DFT results

one H2O molecule on free-standing graphene with a divacancy whose 4 rim atoms are replaced by O, at the saddle point for passage through the sheet by r2SCAN+rVV10 → distance d_CM along the surface normal from the sheet's mid-plane to the centre of mass 0.01 angstrom, lateral COM distance from the defect centre 0.23 angstrom, acute angle between the line from the molecule's O to the mean of its H and the sheet's normal 80 degrees, q_Bader(molecule) 0.01 e, minimum molecule–sheet distance d(H_mol–O_sheet) 1.64 angstrom, shortest distance from the molecule's O to the sheet's O 2.18 Å